Simulation summary

Sc3Pd2Zn3 [P-62m], neutral v_Sc defect, calculated in a cell of 24 atoms by r2SCAN -> average DOS within approximately ±0.4 eV of the Fermi level 0.607 states/eV per atom
Rh2ZnPdBi8 [I4/mmm] by PBEsol (remark: doubtful) -> average DOS within approximately ±0.4 eV of the Fermi level 0.361 states/eV per atom, enthalpy of mixing ΔH_mix from the P4/mmm end members RhPdBi4 and RhZnBi4 -13.96 meV per atom